DFT results

rev-vdW-DF2 gives out-diffusion of oxygen at the stepped (211) surface of iridium (1.4 O atoms/nm², from its most stable site up to 2.15 Å deep to that on the surface) (remark: this method missed its lab check; a lower route may have been missed; only for the fall into a nearer minimum, so the whole way out may be far slower; the saddle leads to a state with a displaced host atom) a kinetic prefactor (300 °C) of 1.2e+13 s⁻¹.